Cs2NaVO4 in P21/m, (010) facet, 6.1 Å thick by PET-OMAD-S (machine-learned potential) => surface energy 0.3 J/m²
Nb2MoGa2 in P4/mbm, (101) facet, 7.8 Å thick by PBEsol => surface energy 2.5 J/m²
RuPdAs in F-43m, (110) surface, 6.1 Å film by HSEsol+SOC (remark: doubtful: it includes the strain energy of another functional's geometry) => surface energy 1.7 J/m²
ZnAlNO in Pca21, (100) facet, 8.2 Å thick by MACE-MPA-0 (machine-learned potential) => surface energy 1.5 J/m²
TaNbCrRu in P4mm, (110) surface, 4.4 Å film by MACE-MPA-0 (machine-learned potential) => surface energy 2.1 J/m²
YRh4Ge2 in P42/mnm, (001) surface, 7.7 Å film by HSE06 (remark: doubtful: it includes the strain energy of another functional's geometry) => surface energy 2.0 J/m²
Mn2Fe4Ni in R-3m, (0001) surface, 13.9 Å film by PBEsol => surface energy 2.9 J/m²
NiAlNO in P4/nmm, (101) facet, 15.6 Å thick by LDA (remark: doubtful: it includes the strain energy of another functional's geometry) => surface energy 1.0 J/m²
MgTa4Rh5 in P4/mmm, (101) surface, 11.4 Å film by HSE06 (remark: doubtful: it includes the strain energy of another functional's geometry) => surface energy 2.4 J/m²
YAg8 in I4/mmm, (110) facet, 18.6 Å thick by PBEsol => surface energy 1.0 J/m²
Sc4Pd2CuIn in R-3m, (10-10) surface, 6.8 Å film by HSE06 (remark: doubtful: it includes the strain energy of another functional's geometry) => surface energy 1.4 J/m²
Li2AgAsS4 in I-42m, (100) facet, 13.9 Å thick by GAM (remark: doubtful: it includes the strain energy of another functional's geometry) => surface energy 0.5 J/m²
Al6P5Sb in C2, (100) facet, 11.8 Å thick by r2SCAN+D3(BJ) => surface energy 1.2 J/m²
CoAg2Al2 in R3m, (11-20) facet, 8.4 Å thick by PBEsol => surface energy 1.2 J/m²
TiVMo2N4 in P-6m2, (11-20) facet, 7.0 Å thick by r2SCAN+SOC => surface energy 2.8 J/m²
MgSiO3 post-perovskite, (110) facet, 10.3 Å thick by PBEsol+D3(BJ) (remark: doubtful: it includes the strain energy of another functional's geometry) => surface energy 2.4 J/m²
ordered Mg0.5Cd0.25Hg0.25Se in Cm, (010) facet, 10.7 Å thick by PET-OMat-S (machine-learned potential) => surface energy 0.3 J/m²
hexagonal ZrPt3, (0001) facet, 11.5 Å thick by PET-OMAD-S (machine-learned potential) => surface energy 1.9 J/m²
ZrNb2N in P4/nmm, (100) facet, 4.9 Å thick by PET-MAD-S 1.6 (machine-learned potential) => surface energy 2.6 J/m²
ZrP2O7 in Pnnm, (001) surface, 8.2 Å film by r2SCAN+rVV10 => surface energy 1.4 J/m²
BaCuBiAs in P4/nmm, (100) surface, 10.9 Å film by vdW-DF2 (remark: doubtful: it includes the strain energy of another functional's geometry) => surface energy 0.4 J/m²
Sc5SiS4 in I4/m, (110) facet, 17.5 Å thick by MS-B86bl (remark: doubtful: it includes the strain energy of another functional's geometry) => surface energy 0.7 J/m²
VPd2Au2 in I4/mmm, (110) facet, 7.8 Å thick by PBEsol => surface energy 1.7 J/m²
YCu2Ga2 in P4/nmm, (100) surface, 6.1 Å film by PET-OMat-S (machine-learned potential) => surface energy 1.2 J/m²